ScAl (Pm-3m), Au migration by the vacancy mechanism, on Sc's site, paired with a vacancy of Sc / r2SCAN / Bader charge of Au (in the lowest state) -2.35 e / magnetic moment of Au (in the lowest state) 0 μB / relaxation volume (in the lowest state) -15.2 Å³ / shortest Au-Al distance (in the lowest state) 2.72 Å / shortest Au-Sc distance (in the lowest state) 3.28 Å
TiB2 (P6/mmm), Au on Ti's site / r2SCAN / Bader charge of Au -0.04 e / magnetic moment of Au 0 μB / relaxation volume 5.9 Å³ / shortest Au-B distance 2.45 Å / shortest Au-Ti distance 3.01 Å